Within WC, B1 Ga1 P2 in P3m1 is found to have an effective mass of electrons of 0.31 m_e. Within PBEsol, B1 rubidium chloride(001) surface (6.5 Å film) is found to have a mean nearest-neighbor separation of 3.221 angstrom, a geometric slab thickness excluding atomic radii of 3.237 angstrom and a shortest interatomic distance d_min of 3.221 angstrom. Within MS2, a free-standing 2D crystal of ordered PtS0.5SeTe0.5 in P3m1 (3 layers) (remark: doubtful) is found to have a workfunction of 4.75 eV. ordered ZrSi0.5Ge0.5(010) surface in Pmn2_1 (14.0 Å film) was studied in r²SCAN, where its workfunction equals 2.58 eV. Au_Mo in body-centered cubic molybdenum (1 in 32) was studied in PBE, where its cell parameter a equals 3.167 angstrom, its mean dopant-site bond length (CN = 8) equals 2.816 angstrom and its per-atom volume change ΔV/V0 equals 0.365 %. Within PBE, a neutral Li interstitial in NbS2Cl2 in C2/m (30-atom cell) (remark: doubtful) is found to have a total spin magnetic moment of the cell of 0.333 μ_B and a highest spin moment of any atom of 0.045 μ_B. La1 O8 Ta2 Y1 in C2 was studied in HSE06@PBE, where its theoretical Eg equals 5.86 eV. Hf1 Pt1 Si1(001) surface in Pnma (7.5 Å film) was studied in PBEsol, where its surface energy γ equals 2.56 J/m². Within LDA, Al1 As3 In2(100) surface in I-4m2 (4.2 Å film) (remark: doubtful: it includes the strain energy of another functional's geometry) is found to have a surface energy γ of 0.61 J/m². Within r²SCAN, a neutral O vacancy (4-fold site) in LiGaSiO4 in C2/m (28-atom cell, from the pure elements) is found to have an E_form of 5.67 eV. ordered Ta0.4Nb0.6N in P-6m2 was studied in PBE, where its electronic density of states near the Fermi level (within about 0.4 eV) equals 0.098 states/eV per atom. Bi_Si (next to 2 Ge, 1 Pb and 1 Si) in Ge4 Pb1 Si3 in Pm (8.33% Bi) was studied in PBE, where its cell parameter a equals 7.234 angstrom, its b-axis lattice constant equals 4.147 angstrom, its c-axis lattice parameter equals 7.174 angstrom, its mean dopant-site bond length (CN = 4) equals 2.805 angstrom and its per-atom volume change ΔV/V0 equals 3.288 %.